DFT results

Calculations on the point defect Fe<sub>Ge</sub> in diamond-cubic Ge (lowest-energy structure taken separately for each charge) with HSE06 yield a change in defect formation energy at -1.5% volumetric strain under hydrostatic deformation, charge state -2, Fermi level at the VBM of 31 meV, a change in defect formation energy at +1.5% volumetric strain under hydrostatic deformation, charge state -2, Fermi level at the VBM of -34 meV, a strain-induced change in formation energy of the defect in charge state -2 with the Fermi level at the valence band maximum, most favourable orientation, (001) biaxial strain of -2% of -195 meV, a strain-induced change in formation energy of the defect in charge state -2 with the Fermi level at the valence band maximum, most favourable orientation, (001) biaxial strain of +2% of -449 meV, a strain-induced shift in formation energy for the lowest-energy defect orientation, uniaxial stress along [110], -1% strain, q = -2, E<sub>F</sub> = E<sub>VBM</sub> of -132 meV and a strain-induced shift in formation energy for the lowest-energy defect orientation, uniaxial stress along [110], +1% strain, q = -2, E<sub>F</sub> = E<sub>VBM</sub> of -107 meV.
Calculations on the point defect Li<sub>Ti</sub> in B1 TiC with PBEsol (remark: not checked against measurements) yield a change in defect formation energy at -1.5% volumetric strain under hydrostatic deformation of 10 meV, a change in defect formation energy at +1.5% volumetric strain under hydrostatic deformation of -18 meV, a strain-induced change in formation energy, (001) biaxial strain of -2% of -30 meV, a strain-induced change in formation energy, (001) biaxial strain of +2% of -78 meV, a ΔE^f (σ ∥ [100], ε = -1%) of -1 meV and a ΔE^f (σ ∥ [100], ε = +1%) of -13 meV.
Calculations on Sn on Si's site next to interstitial Li in α-quartz SiO2 in P3221 (in its lowest form at each charge) with HSE06 (remark: not checked against measurements) yield a change in defect formation energy at -1.5% volumetric strain under hydrostatic deformation, charge state +1, Fermi level at the VBM of 51 meV, a change in defect formation energy at +1.5% volumetric strain under hydrostatic deformation, charge state +1, Fermi level at the VBM of -42 meV, a formation energy at -2% (001) biaxial strain relative to the unstrained crystal, charge state +1, Fermi level at the valence band maximum of 167 meV, a formation energy at +2% (001) biaxial strain relative to the unstrained crystal, charge state +1, Fermi level at the valence band maximum of -127 meV, a strain-induced shift in formation energy for the lowest-energy defect orientation, uniaxial stress along [100], -1% strain, q = +1, E<sub>F</sub> = E<sub>VBM</sub> of -5 meV and a strain-induced shift in formation energy for the lowest-energy defect orientation, uniaxial stress along [100], +1% strain, q = +1, E<sub>F</sub> = E<sub>VBM</sub> of -46 meV.
Calculations on the Lu<sub>Hf</sub>–Nb<sub>Hf</sub> center in monoclinic HfO<sub>2</sub> in P2<sub>1</sub>/c, #14 (lowest-energy structure taken separately for each charge) with HSE06 (remark: the supercell may bias an open shell's anisotropy; not checked against measurements) yield a change in defect formation energy at -1.5% volumetric strain under hydrostatic deformation, charge state +1, Fermi level at the VBM of 18 meV, a change in defect formation energy at +1.5% volumetric strain under hydrostatic deformation, charge state +1, Fermi level at the VBM of -44 meV, a formation energy at -2% (001) biaxial strain relative to the unstrained crystal, charge state +1, Fermi level at the valence band maximum of -7 meV, a formation energy at +2% (001) biaxial strain relative to the unstrained crystal, charge state +1, Fermi level at the valence band maximum of -84 meV, a ΔE^f (q = +1, E<sub>F</sub> = E<sub>v</sub>, σ ∥ [100], ε = -1%) of -5 meV and a ΔE^f (q = +1, E<sub>F</sub> = E<sub>v</sub>, σ ∥ [100], ε = +1%) of -4 meV.
Calculations on the Sn<sub>Zn</sub>–V<sub>Zn</sub> center in B4 ZnO (lowest-energy structure taken separately for each charge) with HSE06 (remark: not checked against measurements) yield a change in defect formation energy at -1.5% volumetric strain under hydrostatic deformation, charge state +2, Fermi level at the VBM of 135 meV, a change in defect formation energy at +1.5% volumetric strain under hydrostatic deformation, charge state +2, Fermi level at the VBM of -186 meV, a formation energy at -2% (001) biaxial strain relative to the unstrained crystal, charge state +2, Fermi level at the valence band maximum of 341 meV, a formation energy at +2% (001) biaxial strain relative to the unstrained crystal, charge state +2, Fermi level at the valence band maximum of -569 meV, a strain-induced shift in formation energy for the lowest-energy defect orientation, uniaxial stress along [100], -1% strain, q = +2, E<sub>F</sub> = E<sub>VBM</sub> of 88 meV and a strain-induced shift in formation energy for the lowest-energy defect orientation, uniaxial stress along [100], +1% strain, q = +2, E<sub>F</sub> = E<sub>VBM</sub> of -39 meV.
Calculations on the Be<sub>Ga</sub>–H<sub>i</sub> center in α-GaN (lowest-energy structure taken separately for each charge) with HSE06 (remark: not checked against measurements) yield a change in defect formation energy at -1.5% volumetric strain under hydrostatic deformation, charge state 0 of -37 meV, a change in defect formation energy at +1.5% volumetric strain under hydrostatic deformation, charge state 0 of 31 meV, an E<sub>form</sub>(ε<sub>biax</sub> = -2%) − E<sub>form</sub>(ε<sub>biax</sub> = 0), (001) plane, q = 0 of -292 meV, an E<sub>form</sub>(ε<sub>biax</sub> = +2%) − E<sub>form</sub>(ε<sub>biax</sub> = 0), (001) plane, q = 0 of 263 meV, a change in defect formation energy at -1% strain under uniaxial stress along [100], charge state 0 of -48 meV and a change in defect formation energy at +1% strain under uniaxial stress along [100], charge state 0 of 46 meV.
Calculations on S on Si's site next to Sn on Si's site in diamond cubic Si in Fd-3m (in its lowest form at each charge) with HSE06 yield a change in defect formation energy at -1.5% volumetric strain under hydrostatic deformation, charge state +1, Fermi level at the VBM of 100 meV, a change in defect formation energy at +1.5% volumetric strain under hydrostatic deformation, charge state +1, Fermi level at the VBM of -100 meV, a strain-induced change in formation energy of the defect in charge state +1 with the Fermi level at the valence band maximum, most favourable orientation, (001) biaxial strain of -2% of 219 meV, a strain-induced change in formation energy of the defect in charge state +1 with the Fermi level at the valence band maximum, most favourable orientation, (001) biaxial strain of +2% of -41 meV, a strain-induced shift in formation energy for the lowest-energy defect orientation, uniaxial stress along [110], -1% strain, q = +1, E<sub>F</sub> = E<sub>VBM</sub> of 99 meV and a strain-induced shift in formation energy for the lowest-energy defect orientation, uniaxial stress along [110], +1% strain, q = +1, E<sub>F</sub> = E<sub>VBM</sub> of -21 meV.
With HSE06, we obtain for the B<sub>Si</sub>–Ga<sub>Si</sub> center in 4H-SiC (lowest-energy structure taken separately for each charge) (remark: not checked against measurements) a change in defect formation energy at -1.5% volumetric strain under hydrostatic deformation, charge state 0 of -32 meV, a change in defect formation energy at +1.5% volumetric strain under hydrostatic deformation, charge state 0 of 21 meV, an E<sub>form</sub>(ε<sub>biax</sub> = -2%) − E<sub>form</sub>(ε<sub>biax</sub> = 0), (001) plane, q = 0 of -225 meV, an E<sub>form</sub>(ε<sub>biax</sub> = +2%) − E<sub>form</sub>(ε<sub>biax</sub> = 0), (001) plane, q = 0 of 64 meV, a change in defect formation energy at -1% strain under uniaxial stress along [100] for charge state 0, most favorable orientation of -106 meV and a change in defect formation energy at +1% strain under uniaxial stress along [100] for charge state 0, most favorable orientation of -9 meV.
Calculations on the S<sub>N</sub>–N<sub>i</sub> center in wurtzite AlN in P6<sub>3</sub>mc, #186 (lowest-energy structure taken separately for each charge) with HSE06 (remark: the pair may not be bound; not checked against measurements) yield a change in defect formation energy at -1.5% volumetric strain under hydrostatic deformation, charge state +1, Fermi level at the VBM of 359 meV, a change in defect formation energy at +1.5% volumetric strain under hydrostatic deformation, charge state +1, Fermi level at the VBM of -350 meV, a formation energy at +2% (001) biaxial strain relative to the unstrained crystal, charge state +1, Fermi level at the valence band maximum of -647 meV, a strain-induced shift in formation energy for the lowest-energy defect orientation, uniaxial stress along [100], -1% strain, q = +1, E<sub>F</sub> = E<sub>VBM</sub> of 42 meV and a strain-induced shift in formation energy for the lowest-energy defect orientation, uniaxial stress along [100], +1% strain, q = +1, E<sub>F</sub> = E<sub>VBM</sub> of -158 meV.
With HSE06, we obtain for the N<sub>O</sub>–Sc<sub>Hf</sub> center in Hf1 O4 Zr1 in Pc, #7 (ordered phase of the alloy, minimum-energy defect configuration at each q) (remark: not checked against measurements) a change in defect formation energy at -1.5% volumetric strain under hydrostatic deformation, charge state 0 of 83 meV, a change in defect formation energy at +1.5% volumetric strain under hydrostatic deformation, charge state 0 of -86 meV, an E<sub>form</sub>(ε<sub>biax</sub> = -2%) − E<sub>form</sub>(ε<sub>biax</sub> = 0), (001) plane, q = 0 of 19 meV, an E<sub>form</sub>(ε<sub>biax</sub> = +2%) − E<sub>form</sub>(ε<sub>biax</sub> = 0), (001) plane, q = 0 of -64 meV, a change in defect formation energy at -1% strain under uniaxial stress along [100], charge state 0 of -58 meV and a change in defect formation energy at +1% strain under uniaxial stress along [100], charge state 0 of 50 meV.
With HSE06, we obtain for the point defect Fe<sub>Hf</sub> in zircon-type HfSiO<sub>4</sub> (lowest-energy structure taken separately for each charge) (remark: the spin is unsure; the supercell may bias an open shell's anisotropy; not checked against measurements) a change in defect formation energy at -1.5% volumetric strain under hydrostatic deformation, charge state 0 of -52 meV, a change in defect formation energy at +1.5% volumetric strain under hydrostatic deformation, charge state 0 of 38 meV, an E<sub>form</sub>(ε<sub>biax</sub> = -2%) − E<sub>form</sub>(ε<sub>biax</sub> = 0), (001) plane, q = 0 of -245 meV, an E<sub>form</sub>(ε<sub>biax</sub> = +2%) − E<sub>form</sub>(ε<sub>biax</sub> = 0), (001) plane, q = 0 of 112 meV, a change in defect formation energy at -1% strain under uniaxial stress along [100] for charge state 0, most favorable orientation of -63 meV and a change in defect formation energy at +1% strain under uniaxial stress along [100] for charge state 0, most favorable orientation of 23 meV.
Calculations on the N<sub>O</sub>–V<sub>O</sub> center in sinoite (Si<sub>2</sub>N<sub>2</sub>O) (lowest-energy structure taken separately for each charge) with HSE06 (remark: not checked against measurements) yield a change in defect formation energy at -1.5% volumetric strain under hydrostatic deformation, charge state -1, Fermi level at the VBM of -66 meV, a change in defect formation energy at +1.5% volumetric strain under hydrostatic deformation, charge state -1, Fermi level at the VBM of 72 meV, a formation energy at -2% (001) biaxial strain relative to the unstrained crystal, charge state -1, Fermi level at the valence band maximum of -232 meV, a formation energy at +2% (001) biaxial strain relative to the unstrained crystal, charge state -1, Fermi level at the valence band maximum of 221 meV, a ΔE^f (q = -1, E<sub>F</sub> = E<sub>v</sub>, σ ∥ [100], ε = -1%) of -80 meV and a ΔE^f (q = -1, E<sub>F</sub> = E<sub>v</sub>, σ ∥ [100], ε = +1%) of 64 meV.
With HSE06, we obtain for the Hf<sub>Y</sub>–O<sub>i</sub> center in cubic Y<sub>2</sub>O<sub>3</sub> in Ia-3, #206 (lowest-energy structure taken separately for each charge) (remark: not checked against measurements) a change in defect formation energy at -1.5% volumetric strain under hydrostatic deformation, charge state +1, Fermi level at the VBM of 2 meV, a change in defect formation energy at +1.5% volumetric strain under hydrostatic deformation, charge state +1, Fermi level at the VBM of -1 meV, a strain-induced change in formation energy of the defect in charge state +1 with the Fermi level at the valence band maximum, most favourable orientation, (001) biaxial strain of -2% of -35 meV, a strain-induced change in formation energy of the defect in charge state +1 with the Fermi level at the valence band maximum, most favourable orientation, (001) biaxial strain of +2% of -20 meV, a strain-induced shift in formation energy for the lowest-energy defect orientation, uniaxial stress along [110], -1% strain, q = +1, E<sub>F</sub> = E<sub>VBM</sub> of -39 meV and a strain-induced shift in formation energy for the lowest-energy defect orientation, uniaxial stress along [110], +1% strain, q = +1, E<sub>F</sub> = E<sub>VBM</sub> of -52 meV.
Calculations on the point defect Li<sub>Nb</sub> in Nb in Im-3m, #229 with PBEsol (remark: this method makes the host too soft in shear; a doubtful electronic state; this method missed its lab check) yield a change in defect formation energy at -1.5% volumetric strain under hydrostatic deformation of -55 meV, a change in defect formation energy at +1.5% volumetric strain under hydrostatic deformation of 44 meV, a strain-induced change in formation energy, (110) biaxial strain of -2% of -74 meV, a strain-induced change in formation energy, (110) biaxial strain of +2% of 17 meV, a ΔE^f (σ ∥ [100], ε = -1%) of -15 meV and a ΔE^f (σ ∥ [100], ε = +1%) of 5 meV.
With HSE06, we obtain for the Ca<sub>La</sub>–H<sub>i</sub> center in rhombohedral LaAlO<sub>3</sub> (lowest-energy structure taken separately for each charge) (remark: rough, as the host's stress is far from linear; not checked against measurements) a change in defect formation energy at -1.5% volumetric strain under hydrostatic deformation, charge state 0 of 20 meV, a change in defect formation energy at +1.5% volumetric strain under hydrostatic deformation, charge state 0 of -23 meV, an E<sub>form</sub>(ε<sub>biax</sub> = +2%) − E<sub>form</sub>(ε<sub>biax</sub> = 0), (001) plane, q = 0 of -92 meV and a change in defect formation energy at +1% strain under uniaxial stress along [100] for charge state 0, most favorable orientation of -2 meV.
Calculations on the Ga<sub>Al</sub>–Y<sub>Al</sub> center in α-Al<sub>2</sub>O<sub>3</sub> in R-3c, #167 (lowest-energy structure taken separately for each charge) with HSE06 (remark: the supercell may bias an open shell's anisotropy; not checked against measurements) yield a change in defect formation energy at -1.5% volumetric strain under hydrostatic deformation, charge state +1, Fermi level at the VBM of 414 meV, a change in defect formation energy at +1.5% volumetric strain under hydrostatic deformation, charge state +1, Fermi level at the VBM of -407 meV, a formation energy at -2% (001) biaxial strain relative to the unstrained crystal, charge state +1, Fermi level at the valence band maximum of 1088 meV, a formation energy at +2% (001) biaxial strain relative to the unstrained crystal, charge state +1, Fermi level at the valence band maximum of -884 meV, a strain-induced shift in formation energy for the lowest-energy defect orientation, uniaxial stress along [100], -1% strain, q = +1, E<sub>F</sub> = E<sub>VBM</sub> of 167 meV and a strain-induced shift in formation energy for the lowest-energy defect orientation, uniaxial stress along [100], +1% strain, q = +1, E<sub>F</sub> = E<sub>VBM</sub> of -175 meV.